{"formula": "AuSnBi", "sg": "P-43m", "xc": "DFT (LDA)", "remark": "doubtful", "density of states within about 0.4 eV of the Fermi level [states/eV per atom]": 0.516}
{"formula": "Mn4CoNi3", "sg": "Fmm2", "xc": "DFT (r2SCAN)", "density of states within about 0.4 eV of the Fermi level [states/eV per atom]": 0.758, "largest spin moment on one atom [μB]": 3.674}
{"formula": "Nb5P6Ta", "sg": "#38", "case": "-3% biaxial (100) strain at constant perpendicular cell length", "xc": "DFT (LDA)", "density of states within about 0.4 eV of the Fermi level [states/eV per atom]": 0.304, "energy relative to the unstrained cell [meV/atom]": 39.58, "mean in-plane stress, positive in tension [GPa]": -14.70}
{"formula": "C3Ge12Si", "sg": "#160", "xc": "vdW-DF2", "density of states within about 0.4 eV of the Fermi level [states/eV per atom]": 0.085}
{"formula": "TaW3S4Se4", "sg": "Imm2", "case": "-2.4% biaxial strain in the (010) plane, other dimensions held", "xc": "HSE06+D3(BJ)", "density of states within about 0.4 eV of the Fermi level [states/eV per atom]": 0.217, "energy relative to the unstrained cell [meV/atom]": 20.45, "mean in-plane stress, positive in tension [GPa]": -7.622}
{"formula": "CuPdRh6", "sg": "#12", "case": "C2/m ordering, 50% unlike pairs", "xc": "DFT (r2SCAN)", "remark": "doubtful: the average over energy may be far from the value at the Fermi level itself, and can even change the other way", "density of states within about 0.4 eV of the Fermi level [states/eV per atom]": 1.302}
{"formula": "ordered Sc4FeIn0.5Ga2.5", "sg": "#139", "xc": "r2SCAN+rVV10", "density of states within about 0.4 eV of the Fermi level [states/eV per atom]": 0.398}
{"formula": "As3GaIn5N3", "sg": "#156", "case": "under 10 GPa", "xc": "DFT-PBEsol", "density of states within about 0.4 eV of the Fermi level [states/eV per atom]": 0.289}
{"formula": "HfTi3Sn2", "sg": "P-3m1", "xc": "SCAN", "remark": "doubtful: the average over energy may be far from the value at the Fermi level itself, and can even change the other way", "density of states within about 0.4 eV of the Fermi level [states/eV per atom]": 0.809}
{"formula": "Au2ZnGa3", "sg": "P-4m2", "xc": "optB88-vdW", "density of states within about 0.4 eV of the Fermi level [states/eV per atom]": 0.322}
{"formula": "ReS8TaW2", "sg": "#8", "case": "+2% uniaxial strain parallel to [001]", "xc": "r2SCAN-L", "density of states within about 0.4 eV of the Fermi level [states/eV per atom]": 0.360}
{"formula": "Ag12In3Bi", "sg": "Im-3m", "case": "-2.4% uniaxial strain along [001]", "xc": "DFT-PBEsol", "remark": "doubtful: the k-mesh, or the interpolation on it, may be too coarse", "density of states within about 0.4 eV of the Fermi level [states/eV per atom]": 0.299}
{"formula": "Co3V", "sg": "#194", "case": "+3% biaxial (0001) strain at constant perpendicular cell length", "xc": "MS0", "density of states within about 0.4 eV of the Fermi level [states/eV per atom]": 0.675}
{"formula": "Mn2Pd9Zr", "sg": "#123", "case": "-1.2% uniaxial strain parallel to [100]", "xc": "OFR2", "density of states within about 0.4 eV of the Fermi level [states/eV per atom]": 0.704, "spin polarisation near the Fermi level [%]": 5.16, "largest spin moment on one atom [μB]": 3.946}
{"formula": "CdIn4La4Li3Mg4", "sg": "#215", "xc": "hybrid DFT (HSE06)", "density of states within about 0.4 eV of the Fermi level [states/eV per atom]": 0.368, "shear modulus (Hill average) [GPa]": 24.44, "Young's modulus (Hill average) [GPa]": 61.91, "elastic constant C11 [GPa]": 68.20, "elastic constant C12 [GPa]": 32.23, "elastic constant C44 [GPa]": 30.01}
{"formula": "Ir2Pd3RuSi3", "sg": "#8", "xc": "TM", "density of states within about 0.4 eV of the Fermi level [states/eV per atom]": 0.665}